First-principles data

rVV10 predicts that an atomically thin sheet of TlLaI in P3̄m1 (2-layer) has a cleavage energy of 0.3 J/m².

r2SCAN+D3(BJ) predicts that an atomically thin sheet of Bi₂BaO₄ in R3̄m (3-layer) has a cleavage energy of 0.3 J/m².

rVV10 predicts that an atomically thin sheet of TaInOBr₄ in C2 (1L nanosheet) has a cleavage energy of 0.3 J/m².

HSE06+D3 gives an atomically thin sheet of Hf₂Se₃Te in Pm (2-layer) a cleavage energy of 0.3 J/m².

r2SCAN+rVV10 predicts that an atomically thin sheet of Bi₂Cu₂O₂SSe in P4mm (2-layer) has a cleavage energy of 2.5 J/m².

HSE06+D3 predicts that an atomically thin sheet of LaH₂Cl in R3̄m (2-layer) has a cleavage energy of 0.2 J/m².

r2SCAN+rVV10 gives an atomically thin sheet of TiHfS₄ in C2/m (3-layer) a cleavage energy of 0.3 J/m².

rVV10 gives an atomically thin sheet of ReNbS₄ in P1̄ (2-layer) a cleavage energy of 0.5 J/m².